When a surface As atom (bonded to 3 In, and to Si of the adsorbate; 0.4 Å below the adsorbate-free surface's top heavy atom) beside the adsorbed product of the step SiH3(NiPr2) → SiH3* + NiPr2* on bare InAs(110) (coverage 0.64 per nm²) is calculated with r²SCAN ΔSCF on r²SCAN+rVV10 geometries (remark: its lab check passed, but had no case like this; its calibration, in a metal, may not carry over; the product may have lower forms), the As 3d5/2 binding energy (referenced to the vacuum level of the adsorbate-free surface, calibrated to one measured line) is 45.70 eV.